Simulation summary

low-density a-InGaZnO4 (ρ = 4.75 g/cm³), O atom (bonded to 2 In, 1 Ga and 1 Zn at 1.89 to 2.30 Å), defect-free, quenched sample 8
functional: r²SCAN with semicore states
remark: such values missed their lab check; a learned potential made the glass
electric quadrupole coupling constant C_Q of the O-17 nucleus: -1.86 MHz